Calculations on substitutional lanthanum on the zirconium site in ZrHfO4 [Pc] (polar orthorhombic phase, Hf and Zr in alternate (001) planes, charge +1, spin 1, about C1 symmetry, nucleus: La with 8 O at 2.29 to 3.00 Å, part of the defect, 4.72 Å from the atom with the most spin) with PBEsol on HSE06 geometries (remark: a lower, rearranged state exists; the defect's images may have set the spin's place) yield a spin density integrated over the atom's Voronoi cell of 0.049 electrons.
Calculations on interstitial F next to interstitial H in monoclinic ZrO2 [P21/c] (charge -1, spin 1/2, about C1 symmetry, nucleus: Zr with 7 O at 2.11 to 2.30 Å and 1 H at 2.43 Å, with the most spin) with DD-PBE0 on HSE06 geometries (remark: this charge is never the stable one) yield a spin density integrated over the atom's Voronoi cell of 0.382 electrons.